## CrCdSi4O10 (P4/ncc), on the lattice of MgCrSi4O10
HSE06 results
maximum spin magnetic moment on a single atom: 3.203 μB

## AgRuF6 (R-3), -2.4% uniaxial strain along [0001]
r²SCAN results
maximum spin magnetic moment on a single atom: 2.097 μB

## RbCrSe2 (R-3m), spins parallel
optPBE-vdW results
maximum spin magnetic moment on a single atom: 3.042 μB

## Mn4MgSeTe4 (R3m)
HLE17 results
maximum spin magnetic moment on a single atom: 4.564 μB

## Ag2NiPd9 (P4/mmm), -1% biaxial strain in the (001) plane
TM results
remark: doubtful: the k-mesh, or the interpolation on it, may be too coarse
maximum spin magnetic moment on a single atom: 0.937 μB

## CrLaCl2F4 (I4/mmm)
LDA results
maximum spin magnetic moment on a single atom: 2.639 μB
MAE per atom (> 0 for easy axis): 0.005 meV per atom
magneto-crystalline anisotropy energy (MAE) per volume (positive values favour an easy axis): 0.034 MJ/m³
orbital magnetic moment of the most magnetic element: -0.053 μB

## GaVO3 (P63/mmc)
HSE06 results
maximum spin magnetic moment on a single atom: 1.885 μB

## NiRbCsI5 (Imm2)
PBEsol results
maximum spin magnetic moment on a single atom: 0.580 μB